Calculated properties

compound  space group  system  measured  functional  remark  surface energy [J/m2]
Rb4SSe  P4/mmm  (101) surface, 4.5 Å film  -  r2SCAN  -  0.2
tetragonal HfMgSb (001) surface  P4/nmm  7.3 Å thick layer  -  HSE06  doubtful: it includes the strain energy of another functional's geometry  0.6
orthorhombic NiPt4Co2Fe3 (110) surface  Pmm2  6.4 Å thick layer  -  MACE-MPA-0 (machine-learned potential)  -  1.8
tetragonal Y5GeTe4 (001) surface  I4/m  6.0 Å thick layer  -  PET-OMAD-S (machine-learned potential)  -  0.5
orthorhombic Al4PtCa (110) surface  Cmcm  4.0 Å thick layer  -  PET-OMAD-S (machine-learned potential)  -  1.2
monoclinic La6P5S (010) surface  C2/m  6.3 Å thick layer  -  HSE06  doubtful: it includes the strain energy of another functional's geometry  1.5
RhCu5  C2/m  (010) surface, 7.3 Å film  -  HSE06  doubtful: it includes the strain energy of another functional's geometry  1.6
CaFeNiSi2  I-4m2  (100) surface, 11.6 Å film  -  r2SCAN  doubtful  1.5
monoclinic Al3GaW3Ge2 (001) surface  C2  13.3 Å thick layer  -  r2SCAN  -  2.0
monoclinic Hg4BeTe5 (010) surface  Cm  8.9 Å thick layer  -  PET-MAD-S 1.6 (machine-learned potential)  -  0.2
cubic cadmium oxide (CdO)  Pm-3n  (110) face, 8.8 Å thick layer  CdO (Fm-3m): mean surface energy = 0.5 J/m² (rough surface enthalpy from heat of dissolution of powder, heat of solution calorimetry)  LDA  doubtful: it includes the strain energy of another functional's geometry  0.6
hexagonal aluminum diboride (AlB2)  P6/mmm  (11-20) face, 7.5 Å thick layer  -  WC  doubtful: it includes the strain energy of another functional's geometry  2.2
monoclinic ZnCd3S3Te (010) surface  Cm  8.3 Å thick layer  -  r²SCAN+SOC  doubtful: it includes the strain energy of another functional's geometry  0.3
tetragonal Ni6SiS2 (100) surface  I4mm  5.2 Å thick layer  -  SG4  doubtful: it includes the strain energy of another functional's geometry  1.7
triclinic RbICl (100) surface  P-1  9.1 Å thick layer  -  PBEsol  -  0.2
tetragonal HgRb2GeSe4 (001) surface  I-42m  10.4 Å thick layer  -  PBEsol  -  0.6
monoclinic SnHgAg2S3Te (010) surface  Cm  8.2 Å thick layer  -  BEEF-vdW  doubtful: it includes the strain energy of another functional's geometry  0.2
tetragonal Mn3Ba2As2O2 (100) surface  I4/mmm  3.9 Å thick layer  -  MACE-MPA-0 (machine-learned potential)  not the ground state  0.5
InAlS2  I4/mcm  (100) surface, 3.9 Å film  -  SCAN+rVV10  doubtful: it includes the strain energy of another functional's geometry  0.4
LaSnO  P4/nmm  (100) surface, 8.1 Å film  -  PBEsol  -  0.7
trigonal NbTiCAs (11-20) surface  P-3m1  6.5 Å thick layer  -  HSE06  doubtful: it includes the strain energy of another functional's geometry  2.4
BaAuIn2Ge  I4mm  (100) surface, 4.7 Å film  -  PET-OMAD-S (machine-learned potential)  -  0.7
trigonal InCuAg4 (11-20) surface  P3m1  8.8 Å thick layer  -  AM05  doubtful: it includes the strain energy of another functional's geometry  0.9
tetragonal AlPtY2 (110) surface  P4/mmm  12.5 Å thick layer  -  r2SCAN  -  1.2
tetragonal NiPdP (100) surface  P4/nmm  3.6 Å thick layer  -  PBEsol  -  1.3
tetragonal MoW4Nb3 (110) surface  P4mm  9.0 Å thick layer  -  r2SCAN  -  2.9
orthorhombic FeV11 (001) surface  Immm  18.6 Å thick layer  -  SevenNet-l3i5 (machine-learned potential)  -  2.4
tetragonal ZnTl2SiTe4 (100) surface  I-42m  12.5 Å thick layer  -  PBEsol  -  0.2
NiTa2O6  P42/mnm  (001) surface, 18.0 Å film  -  PBEsol  -  2.5
orthorhombic AgCa2N (001) surface  Cmcm  7.3 Å thick layer  -  PBEsol  -  0.7
rhombohedral GaV2C (11-20) surface  R-3m  5.8 Å thick layer  -  BLYP  doubtful: it includes the strain energy of another functional's geometry  2.0
Ca2CdSb2  Pnma  (010) surface, 9.2 Å film  -  HISS+SOC  doubtful: it includes the strain energy of another functional's geometry  0.8